{"formula": "LaZrF7", "sg": "No. 4", "xc": "PBE0", "energy of hydrolysis by water vapour with loss of HF [eV per HF]": 0.40}